gaseous Zr(C8H14NO2)2(OiPr)2 (C8H14NO2 has SMILES CCN(CC)C(=O)C=C(C)[O-]), from the crystal with space group P21/c, 4 formula units per primitive cell / rev-vdW-DF2 / dipole moment μ: 8.43 D / average Zr-O bond distance: 2.101 angstrom
adsorbate-free Rh(111), reaction Cl* + H* → HCl (ligand's removal by adsorbed hydrogen; following HCl → Cl* + H*), lateral cell area of 0.99 nm² / RPBE//r2SCAN+rVV10 (remark: not checked against measurements; its electronic state is in doubt; r2SCAN+rVV10's magnetism here may be an artefact) / energy of reaction to the separated products: 1.08 eV / energy of reaction to the adsorbed products (desorption not included): 1.26 eV / desorption energy E_des (gaseous product): -0.18 eV
OH-functionalized amorphous SiO₂ at 4.1 OH/nm², etch step (*O)3SiF + COF2(g) → (*O)2SiF2 + *OCOF (COF2 breaking the Si-O back bond), Si site, starting coordination 1 F (1.58 Å) + 3 O (1.60, 1.61, 1.63 Å), rupture of the 1.63 Å bond, lateral cell area 1.45 nm² / r2SCAN+rVV10 (remark: one patch of a glass that a learned potential made; one site of one small amorphous model; the reference surface relaxed to a lower form; the surface is metastable, as it has a lower form) / Δμ⊥ per cell (initial surface → adsorbed products, outward positive): -0.09 e Å
t-Hf₀.₅Zr₀.₅O₂ (space group P42/nmc) co-doped with 6.25% La and 6.25% Sc on cation sites plus 3.12% compensating V_O per O site, fully relaxed, single Hf₁₄Zr₁₄La₂Sc₂O₆₂ SQS / DFT-PBEsol (remark: not checked against measurements) / shortest lattice parameter of the pseudocubic cell: 5.107 angstrom / second-longest pseudocubic lattice parameter: 5.111 angstrom / longest pseudocubic axis: 5.145 angstrom
amorphous Ga-Zn-O with Ga:Zn = 5:1, Zn atom (bonded to 5 O; to 4 O without the defect; 3.48 Å from the defect) at interstitial H (charge -1; as a hydroxyl; nearest metals Ga at 2.5 Å, Ga at 2.6 Å, Ga at 2.6 Å, Ga at 2.7 Å and Ga at 2.8 Å) / LAK on r2SCAN geometries (remark: such values missed their lab check; a learned potential made the glass; metals trap two of the electrons, and in HSE06 such forms are almost never as stable as charge +1) / ⁶⁷Zn quadrupolar coupling constant C_Q: 15.4 MHz
cation-deficient wurtzite Al₀.₇₅Sc₀.₂₅N with 2.08% of cation sites vacant to compensate Hf on 6.25% of cation sites, (0001) film, -2% epitaxial strain, one Al₃₂Sc₁₂Hf₃N₄₈ SQS supercell / r2SCAN+rVV10 (remark: not checked against measurements) / a-axis lattice parameter: 3.208 angstrom / lattice constant c: 5.037 angstrom
gas-phase reaction AlH2(dmap) → AlH2(CH3N(CH2)CH3) + CH3CHO, dmap: 1-dimethylamino-2-propoxide / transition-state theory on CCSD(T)//PBE0-D3(BJ) with Lindemann falloff (remark: the same calculation in ωB97M-V missed its lab check on main-group rates) / log10 of the first-order rate constant in s⁻¹ at 300 °C under 100 Pa of N₂: -9.4
Cu2O in Pn-3m, As on Cu's site / DFT-HSE06 (remark: a charge may not be stable) / lowest charge state that is stable: -2 e
interstitial carbon at an asymmetric 70° grain boundary in hexagonal close-packed ruthenium, boundary planes (10 6̄ 4̄ 1)/(8 6̄ 2̄ 9̄), ML-potential energy ranking 69 of 94 (1 = lowest energy), solute loading 0.99 atoms per nm² / PBEsol + Landauer transport (remark: the same calculation in r2SCAN missed its lab check on pure metals' clean boundaries) / segregation-induced change in GB specific resistance: 0.030 fΩ m² / specific resistance: 0.792 fΩ m² / average reflection probability R for electrons incident from the (10 6̄ 4̄ 1) grain: 52.6 % / average reflection probability R for electrons incident from the (8 6̄ 2̄ 9̄) grain: 58.3 % / Landauer–Büttiker conductance per unit area: 0.6998 ×10¹⁵ S/m²
phosphosilicate glass with one P to eight Si (modelled as Si32P4O74), one Xe atom / rev-vdW-DF2 on r2SCAN+rVV10 geometries (remark: not checked against measurements; the glass is a bond-switching model; in some cells counted from a lower form of the glass) / insertion energy at the most favorable site (from the gas phase, negative when bound, median across 5 cells): -0.11 eV
orthorhombic Hf₃AlN in Cmcm, orthorhombic, r2SCAN-relaxed structure, a < c < b / DFT-PBEsol / average Fermi velocity: 4.64 ×10⁵ m/s
gas-phase dissociative electron attachment e⁻ + Nb(NtBu)(NEt2) → Nb(NtBu)⁻ + NEt2 / ωB97M-V//ωB97X-D3(BJ) (remark: not checked against measurements; a ground state's spin is unsure) / 0 K thermochemical threshold energy: 2.38 eV
*CH₂ → *CH + *H on the Al/Ni-terminated NiAl(110) facet / rev-vdW-DF2 (remark: not checked against measurements) / reaction energy at infinite separation of the adsorbed species: -0.35 eV
Al in Fm-3m, free-standing 0.59 nm diameter [111] nanowire, 12 atoms per repeat / PBEsol on rescaled r2SCAN geometries (remark: partly reconstructed from the ideal cut) / smearing-broadened DOS(EF) for an in-gap Fermi level: 0.0048 states/(eV atom)
gaseous SiMe3(NEtMe), name: (ethylmethylamino)trimethylsilane / ωB97M-V//ωB97X-D3(BJ) (remark: not checked against measurements) / vertical ionization energy: 7.90 eV / adiabatic ionization energy: 7.44 eV
amorphous InGaZnO₄ quenched at 270 K/ps, Zn atom (neighbours O at 2.06, 2.08, 2.26 and 2.31 Å; H at 1.67 Å; nearest metal Zn at 3.14 Å; 1.67 Å from the defect) at an O vacancy holding two H (charge 0; as two H on metals; the missing O was bonded to 2 In and 2 Zn; nearest metals Zn at 1.8 Å, Zn at 2.0 Å, In at 2.2 Å, Ga at 3.4 Å and Ga at 3.5 Å) / DFT-r2SCAN (remark: such values missed their lab check; a learned potential made the glass; includes a lasting rearrangement of the glass) / ⁶⁷Zn quadrupolar coupling constant C_Q: -18.7 MHz / η (EFG): 0.39
clean (100) surface of silicon with p(2×2) ordering of buckled dimers, C atom (in C2H5; bonded to 2 H and C, and to Si of the surface) of reacted GaEt3 (split into C4H10Ga (on Si) and C2H5 (on Si)), areal coverage of 0.85 per square nanometer / HSE06 ΔSCF on r2SCAN+rVV10 geometries (remark: not checked against measurements; other products may be lower) / core-level C 1s binding-energy shift (relative to C bonded to 2 H, C and Ga in gaseous GaEt3): -0.28 eV
the gas-phase reaction Os(PF3)4 → Os(PF3)3 + PF3 / PBE0-D3(BJ) (remark: this method missed its lab check; a ground state's spin is unsure) / reaction enthalpy for bond cleavage at 298 K: 229.3 kJ mol⁻¹ / entropy of reaction, ΔS_rxn (T = 298 K, P = 1 bar): 188 J/(mol K)
Σ3 (110) twist grain boundary in fcc Cu / DFT-PBEsol (remark: not checked against measurements; a lower structure may exist; the cut leaves faces that lie above the crystal's plain ones) / work of separation, W_sep: 3.24 J/m2
cation-deficient wurtzite GaN with 6.25% of cation sites vacant to compensate Hf on 18.8% of cation sites, fully relaxed, single Ga₃₆Hf₉N₄₈ SQS, single domain / r2SCAN+rVV10 (remark: not checked against measurements) / piezoelectric coefficient e31: -0.42 C/m² / piezoelectric coefficient e15: -0.28 C/m² / e31,f: -0.99 C/m²
CH₃CH₂OH + O → CH₃CH₂O + OH reaction with all species adsorbed on W(110) / rev-vdW-DF2 (remark: not checked against measurements) / reaction energy at infinite separation of the adsorbed species: -0.24 eV
ionizing collision of an electron with a free CF₂Br₂ molecule producing CF₂Br + Br⁺ + 2e / CCSD(T)//ωB97X-D3(BJ) / 0 K thermochemical threshold energy: 14.39 eV
the gas-phase ion-pair formation e⁻ + VOCl2 → VOCl⁺ + Cl⁻ + e⁻ / CCSD(T)//ωB97X-D3(BJ) (remark: not checked against measurements; some of this molecule's thresholds have a large triples correction) / 0 K thermochemical threshold energy: 9.38 eV
a-Al₂O₃ with an OH site density of 7.2 sites/nm², reaction O-H* + MoO2Cl2 → O-MoO2Cl* + HCl at a full inhibitor layer of 1-octanethiol (bound by OctSH + OH* → C8H17S* + H2O; 4.5 per nm²), less one molecule per cell,, slab cell with a surface area of 1.11 nm² / rev-vdW-DF2//r2SCAN+rVV10 (remark: not checked against measurements; one patch of a glass that a learned potential made; the slab has a lower form) / TS energy relative to separated reactants: 0.08 eV / activation energy from the adsorbed state: 0.80 eV / energy of the separated products relative to the separated reactants: 0.33 eV